Simulation summary

HSE06 (relaxed in HSE06) gives N on O's site in amorphous InGaZnO4 of low density (5.24 g/cm³) (at an O site originally bonded to Zn at 2.00 Å, In at 2.04 Å, In at 2.05 Å) (remark: a learned potential made the glass; not checked against measurements, and a related check on crystals missed; one site in one model) a ΔE_rxn of O vacancy filling (½N2 reference, charge 0 → -1, E_F = E_C, negative when favored) of 0.88 eV and a ΔE_rxn of O vacancy filling (½N2 reference, charge +2 → -1, E_F = E_C, negative when favored) of 0.55 eV.